## Ba2TiTaO6 in P4/mmm, -2% biaxial strain in the (001) plane
DFT (PBEsol) results
mean density of states in a window of roughly ±0.2 eV centred on EF: 0.206 states/eV per atom
strain energy per atom: 14.40 meV/atom
direction-averaged in-plane stress σip (positive for tension): -8.805 GPa

## ordered Ge0.5Si0.5O2 in Cmmm, No. 65, shear strain of +2.25% between the [001] and [100] directions
rigid-ion Morse (force field) results
strain energy per atom: 3.005 meV/atom
σ_shear: 4.827 GPa

## NbMnP in Pnma
LAK results
remark: doubtful: it includes the strain energy of another functional's geometry
E_form: -0.67 eV per atom

## ordered Na0.5Li0.5NbO3 in R3, No. 146, biaxially strained by -1.2% in the (0001) plane
HSE06@PBE results
calculated Eg: 5.11 eV

## SnSi6Ge7 in R3, No. 146, biaxially strained by -1.6% in the (0001) plane
SCAN results
directionally averaged hole effective mass (harmonic mean): 0.157 m0

## Ge5SiP6 in Cm, No. 8, +1.2% uniaxial deformation along [100]
PET-OMAD-S+D3(BJ) (machine-learned potential) results
strain energy per atom: 0.395 meV/atom
uniaxial stress σ (positive in tension): 0.578 GPa

## HfSnGe2O8 in Cmm2, +2.25% biaxial strain in the (001) plane
DFT (PBEsol) results
lowest Γ-point phonon frequency excluding acoustic modes (imaginary reported as negative): 104.7 1/cm
mean clamped-ion dielectric constant: 4.684
zero-frequency electronic refractive index (directional average): 2.164

## Cu2CdGeTe4 in I-4, No. 82
PET-OMAD-S (machine-learned potential) results
atomic volume: 28.2 Å3/atom

## CoWP in Pnma, No. 62, uniaxial strain ∥ [010]: +1%, transverse dimensions constant
r2SCAN meta-GGA results
nearest-neighbor distance averaged over all atoms: 2.232 Å
shortest Co–neighbor distance in the first coordination shell: 2.168 Å
longest Co bond length in the first coordination shell: 2.335 Å

## Li2InSn in Fm-3m, No. 225
AM05 results
remark: doubtful
Fermi-surface average of vF: 11.23 10⁵ m/s

## ZrTi9Ge6 in Amm2
PET-OMat-S (machine-learned potential) results
VRH shear modulus G: 77.59 GPa
aggregate Young's modulus Y (VRH): 192.6 GPa
ν_VRH: 0.241
polycrystalline longitudinal sound velocity: 6.156 km/s
polycrystalline transverse sound velocity: 3.594 km/s
Debye temperature derived from elastic moduli: 465.7 K

## Ti3V3Tl2C2 in P-4m2, No. 115
PET-OMat-S (machine-learned potential) results
remark: without LO-TO splitting
top zone-centre optical mode: 684 1/cm

## Bi3Sb5 in R3m, No. 160, biaxially strained by +1.5% in the (0001) plane
MACE-MPA-0+D3(BJ) (machine-learned potential) results
atomic volume: 32.0 Å3/atom

## Si2CGe in P3m1, No. 156, +1.5% uniaxial deformation along [1-100]
DFT (PBEsol) results
lattice parameter a: 3.413 Å
lattice parameter c: 17.98 Å
crystallographic density Dx: 3.904 g/cm³
nearest-neighbor distance averaged over all atoms: 2.052 Å
shortest Si–neighbor distance in the first coordination shell: 1.892 Å
longest Si bond length in the first coordination shell: 2.341 Å

## InGaNAs in Cm, No. 8
r2SCAN+D3(BJ) results
atomic volume: 18.4 Å3/atom

## Ba2YTaF12 in C222, No. 21, -2% uniaxial deformation along [010]
DFT (PBEsol) results
longest Ba bond length in the first coordination shell: 3.103 Å
mean transverse normal strain: 0.918 %